Simulation summary

[GGA-PBEsol] MgHgPb2S2Se2 (P2/m): ρ_calc = 7.540 g cm⁻³, a = 6.960 Å, b lattice parameter = 4.103 Å, c-axis lattice parameter = 6.987 Å, β angle of the conventional unit cell = 108.1 degrees, average distance between Mg and its 6 nearest neighbours = 2.737 Å
[r²SCAN] orthorhombic HfZr4Al (Amm2, No. 38): ρ_calc = 7.211 g cm⁻³, mean nearest-neighbour distance = 3.056 Å, a = 5.045 Å, b lattice parameter = 9.529 Å, c-axis lattice parameter = 5.464 Å, average distance between Hf and its 12 nearest neighbours = 3.134 Å
[r²SCAN] Ca6Cu2PdAu3 (Cmmm): ρ_calc = 6.498 g cm⁻³, mean nearest-neighbour distance = 3.075 Å, a = 5.053 Å, b lattice parameter = 15.15 Å, c-axis lattice parameter = 7.111 Å, average distance between Pd and its 8 nearest neighbours = 3.069 Å
[GGA-PBEsol] orthorhombic LiSrP (Pnma, No. 62): ρ_calc = 3.305 g cm⁻³, mean nearest-neighbour distance = 2.748 Å, a = 7.378 Å, b lattice parameter = 4.367 Å, c-axis lattice parameter = 7.829 Å, average distance between P and its 9 nearest neighbours = 2.927 Å
[GGA-PBEsol] MnNi5Al2 (I4/mmm): ρ_calc = 7.400 g cm⁻³, mean nearest-neighbour distance = 2.452 Å, average distance between Al and its 12 nearest neighbours = 2.517 Å
[HSE] triclinic K2AuI3Br2 (P-1, No. 2): ρ_calc = 4.139 g cm⁻³, mean nearest-neighbour distance = 2.890 Å, a = 6.684 Å, b lattice parameter = 7.321 Å, c-axis lattice parameter = 7.938 Å, mean nearest-neighbour (NN) separation for iodine = 2.950 Å
[r2SCAN+rVV10] W4Te3Se9 (P1): ρ_calc = 8.648 g cm⁻³, mean nearest-neighbour distance = 2.612 Å, a = 6.653 Å, b lattice parameter = 6.760 Å, c-axis lattice parameter = 8.746 Å, average distance between Te and its 2 nearest neighbours = 2.807 Å
[r²SCAN] trigonal BaTiP2O8 (P-3, No. 147): ρ_calc = 3.856 g cm⁻³, mean nearest-neighbour distance = 1.679 Å, a = 4.971 Å, c-axis lattice parameter = 7.549 Å, average distance between P and its 4 nearest neighbours = 1.532 Å